Computed values

[GGA-PBEsol] Hf1 Sn1 Ti1 W1 (P4mm): phonon-limited resistivity at 300 K = 33 μΩ cm
[GGA-PBEsol] Ag (Fm-3m), +3% biaxial strain in the (111) plane, other dimensions held: resistivity times mean free path, ρλ (in the basal plane) = 8.729 10⁻¹⁶ Ω m², resistivity times mean free path, ρλ (along c) = 8.493 10⁻¹⁶ Ω m², energy relative to the unstrained cell = 22.35 meV/atom, mean in-plane stress, positive in tension = 6.617 GPa